According to r²SCAN-L, CaAu₄Al₈Si in P4mm has a density of states within about 0.4 eV of the Fermi level of 0.277 states/eV per atom.
At the r2SCAN level, a (100)-oriented BaFe₂Si₂ surface in I4/mmm (8.1 Å thick layer) shows a density of states within about 0.2 eV of the Fermi level of 0.480 states/eV per atom, a spin polarisation near the Fermi level of 5.79 % and a largest spin moment on one atom of 2.435 μB.
According to PET-OMAD-S (machine-learned potential), In4AlP5 in I-4m2 has an elastic constant C44 of 43.57 GPa, a Poisson's ratio (Hill average) of 0.295, a Vickers hardness (empirical estimate) of 4.907 GPa, a longitudinal speed of sound in a polycrystal of 5.052 km/s, a transverse speed of sound in a polycrystal of 2.724 km/s and an elastic Debye temperature of 312.5 K.
At the HSE06 level, a Ge substitutional on Si (next to 4 Mo, 3 Si and 3 Ti) in Ti₄Mo₂Si₅ in C2/c (sublattice concentration 1/20) (remark: doubtful: it includes the strain energy of another functional's geometry) shows a substitution energy of 0.51 eV.
According to PBEsol+DMFT, L12 Fe₃Pt has a largest lasting moment of a d shell in the paramagnet of 1.931 μB and a largest instantaneous moment of a d shell of 2.469 μB.
At the r2SCAN level, Nb substituting for U in UB2 in P6/mmm (1 in 12) shows a lattice constant a of 3.082 Å, a lattice constant c of 3.971 Å, a mean distance from the doped site to its 12 nearest neighbours of 2.596 Å and a change in volume per atom of -0.880 %.
At the r²SCAN+rVV10 level, a Mn substitutional on Cr in TaCrGa in C2/m (sublattice concentration 1/12) shows a density of states within about 0.4 eV of the Fermi level of 0.684 states/eV per atom.
According to HISS, a (110)-oriented Zr₄CrZn₃ surface in P4/mmm (11.6 Å thick layer) has a density of states within about 0.2 eV of the Fermi level of 0.284 states/eV per atom, a spin polarisation near the Fermi level of -36.66 % and a largest spin moment on one atom of 3.735 μB.
At the PBEsol level, the (100) surface of In2GaAsSb2 in I-4m2 (11.0 Å film) shows an electron affinity of 4.10 eV.
According to r2SCAN, Ga₂SSe₂ in I4₁md has a lattice constant a of 7.010 Å and a lattice constant c of 11.26 Å.
At the HSE03 level, a neutral Se interstitial in Sc₄BiSe₃ in Pmmm (simulation box of 32 atoms) shows a density of states within about 0.4 eV of the Fermi level of 0.430 states/eV per atom.
At the LDA level, In₆TeS₂Se₃ in Cm (remark: doubtful: the gap is so narrow that the bands may be inverted) shows a mean electron mass of 0.07 electron masses.
At the SG4 level, NbW₄Mo in C2/m (remark: doubtful: it includes the strain energy of another functional's geometry) shows an energy of formation of -0.05 eV per atom.
According to TPSS, a neutral vacant S site (next to 3 Hf) in a sheet of Hf₂TiS₄Se₂ (simulation box of 27 atoms) has a net spin moment of the cell of 2 μB and a largest spin moment on one atom of 0.547 μB.
According to MACE-MPA-0 (machine-learned potential), FeCu₄Se₃S in Cm has a shear modulus (Hill average) of 27.71 GPa, a Young's modulus (Hill average) of 71.26 GPa, a highest zone-centre vibration of the computed cell of 288.8 cm⁻¹, an energy of mixing from FeCu4S4 and FeCu4Se4 in the I-42m structure of 2.495 meV/atom, a Poisson's ratio (Hill average) of 0.286 and a longitudinal speed of sound in a polycrystal of 4.058 km/s.
According to HSE06, a (100)-oriented SrPd₂InSn surface in P4/nmm (4.7 Å thick layer) has a density of states within about 0.2 eV of the Fermi level of 0.501 states/eV per atom.
According to WC, Ir₂Bi₂TeS in P2₁ (remark: doubtful: it includes the strain energy of another functional's geometry) has an energy of mixing from IrBiTe and IrBiS in the P213 structure of 63.18 meV/atom.
According to HSEsol, ScFe₄P₂ in P4₂/mnm has a density of states within about 0.4 eV of the Fermi level of 0.284 states/eV per atom, a spin polarisation near the Fermi level of -41.69 % and a largest spin moment on one atom of 2.944 μB.
At the PBEsol level, Cs₂WOCl₅ in I4mm (remark: doubtful: the average over energy may be far from the value at the Fermi level itself, and can even change the other way) shows a density of states within about 0.4 eV of the Fermi level of 0.285 states/eV per atom.
According to vdW-DF-cx, a (100) film of SrPd2P4 (about 10 Å thick (on the ordered crystal's own axes)) has a density of states within about 0.2 eV of the Fermi level of 0.172 states/eV per atom.
At the PBEsol level, a (110)-oriented Rh₃Cu₇ surface in C2/m (14.1 Å thick layer) shows a surface energy of 2.18 J/m².
At the BEEF-vdW level, a neutral W vacancy (next to 6 Se) in NbW3S2Se6 in Imm2 (24-atom cell) shows a density of states within about 0.4 eV of the Fermi level of 0.460 states/eV per atom.
At the PBEsol level, a (110)-oriented MnFeCoPd surface in P4mm (5.8 Å thick layer) shows a net moment of 2.10 μB per atom.
At the PBEsol level, LiLa₂NbO₆ in P2₁/c (remark: without LO-TO splitting) shows a top optical phonon of 706 cm⁻¹.
According to r²SCAN+SOC, Ge substituting for Si (site 1 of 2) in Hf2NiSi3 in Fmmm (1 in 18) has a density of states within about 0.4 eV of the Fermi level of 0.238 states/eV per atom.
According to PBEsol, PdFe5Pt in Cm has a volume of 12.5 Å³ per atom.
According to LDA, a (100)-oriented UCu₂Si₂ surface in I4/mmm (7.8 Å thick layer) has a net moment of 0.49 μB per atom.
At the SevenNet-0 (machine-learned potential) level, Si substituting for Al in AlB2 in P6/mmm (1 in 8) shows a substitution energy of 2.05 eV.
At the HSE06 level, a (110)-oriented MnPd₃Al₄ surface in P4/mmm (6.3 Å thick layer) (remark: doubtful) shows a work function of 4.82 eV.
At the PET-MAD-S 1.6 (machine-learned potential) level, Ti₃Pd₄Sb₄ in I4̄2m shows a volume of 21.3 Å³ per atom.
At the MS-PBEl level, a (100)-oriented TaMo₆ surface in I4/mmm (7.9 Å thick layer) shows a density of states within about 0.2 eV of the Fermi level of 1.013 states/eV per atom.
At the HSE06 level, Sr₂Pd₄CuSi₃ in P4̄m2 shows a density of states within about 0.4 eV of the Fermi level of 0.422 states/eV per atom.